Calculated properties

## ordered In0.5Al0.5N (space group P3m1)
PBE+D3 results
electron band mass: 0.12 m_e

## AlGa2O6Sc (space group R3), uniaxial strain ε = -2.4% along [0001]
GLLB-SC results
electron band mass: 0.42 m_e

## ordered W0.5Mo0.5Te2, sheet, isotropic in-plane strain of +0.8%
DFT-PBE results
electron band mass: 0.40 m_e

## BaCaHfZrO6 (space group Pmmm)
DFT-PBEsol results
electron band mass: 0.48 m_e

## Bi2Hf4LiNaO12 (space group Pm)
DFT (r2SCAN) results
electron band mass: 0.88 m_e

## PbCdSSe (space group R3m)
WC results
electron band mass: 0.49 m_e

## t-O2Zr
DFT-PBE results
electron band mass: 0.82 m_e

## CrFeO6Sc2 (space group R3)
rev-vdW-DF2+U results
remark: doubtful
electron band mass: 2.75 m_e

## Cd2MgSe4Zn (space group R3m)
DFT (LDA) results
remark: doubtful: the cell isn't fully relaxed
electron band mass: 0.08 m_e

## BiSbSe3, sheet, isotropic in-plane strain of +1.2%
DFT-PBEsol results
electron band mass: 0.11 m_e

## ordered ZnS0.5Se0.5 (space group P-4m2), (110)-plane biaxial strain: +1.5%
PBE+D3(BJ) results
electron band mass: 0.13 m_e

## 3R-S2W, -2.25% equibiaxial strain in (0001), other strain components zero
r2SCAN+D3(BJ) results
electron band mass: 0.48 m_e